Formula	Symmetry	Theory	Absorption cross section per particle volume (C_abs/V) for a small sphere immersed in water, 400 to 700 nm [μm²/μm³]	Absorption cross section per particle volume (C_abs/V) for a small sphere immersed in water, 700 to 1350 nm [μm²/μm³]
Sr₂NiGa₇	P4̄m2	DFT-r2SCAN	14	6.0
Sr₂Pd₆Bi	C2/m	DFT-r2SCAN	23	6.4